| Compound | Space group | Case | Method | Remark | Electron affinity [eV] | measured |
|---|---|---|---|---|---|---|
| rutile HfO2(001) surface | - | 6.4 Å film | WC | - | 2.2 | HfO2 (phase not stated): electron affinity 2.5 eV |
| GaS | - | neutral S-on-Ga antisite in a sheet, 36-atom cell | r2SCAN+rVV10 | doubtful | 5.9 | - |
| Na2CdSnS4(001) surface | I-42m | 6.6 Å film | DFT-PBE | - | 5.7 | - |
| ordered In0.5Ga0.5As(100) surface | Pmn21 | 16.5 Å film | DFT-PBEsol | - | 4.2 | - |
| NaBiS2(11-20) surface | R-3m | 8.0 Å film | revPBE+D3(BJ) | - | 2.8 | - |
| GaSe | - | two-dimensional (2D) nanosheet | MS2 | - | 3.6 | - |
| NaBiSSe(100) surface | Pmn21 | 6.3 Å film | PBE0@PBE | - | 2.8 | - |
| AlPS4(100) surface | I-4 | 8.3 Å film | DFT-r2SCAN | - | 4.4 | - |
| Al2NP(11-20) surface | R3m | 3.5 Å film | PBE+D3(BJ) | - | 3.2 | - |
| TlSe-type TlInTe2(100) surface | - | 12.6 Å film | DFT-PBEsol | - | 4.4 | - |
| In2GaAsSb2 | Imm2 | (010) surface, 13.3 Å film | HSE06+D3(BJ) | - | 4.2 | - |
| ordered In0.5Ga0.5S0.5Se0.5 | P3m1 | two-dimensional (2D) nanosheet, 4 layers | HSE06@PBE | doubtful | 4.6 | - |